Simulation summary

| crystal | space group | functional | remark | magnetization M [μB per atom] |
|---|---|---|---|---|
| orthorhombic LuReB2 | Pnma, orthorhombic | DFT (r2SCAN) | - | 0.00 |
| KAsH2 | C2 | DFT (r2SCAN) | - | 0.00 |
| B2 TiZn | - | DFT (r2SCAN) | - | 0.00 |
| KInGeTe4 | I222 | r2SCAN+rVV10 | - | 0.00 |
| RbAuZn | P4/nmm | DFT (r2SCAN) | - | 0.00 |
| tetragonal LiZr2In3 | P4/mmm, tetragonal | DFT-PBE | - | 0.00 |
| rhombohedral LuInF6 | R-3, rhombohedral | DFT (r2SCAN) | - | 0.00 |
| phenakite-type LiAlGeO4 | - | r2SCAN+rVV10 | - | 0.00 |
| tetragonal Na7InS3 | I4/mmm, tetragonal | DFT-PBEsol | - | 0.00 |
| Ti2CuSb3 | P-4m2 | DFT (r2SCAN) | the magnetic order is undecided | 0.08 |
| trigonal Au2Sb4Te3 | P-3m1, trigonal | DFT (r2SCAN) | - | 0.00 |
| La3Sn | Pm-3m | r2SCAN+rVV10 | - | 0.16 |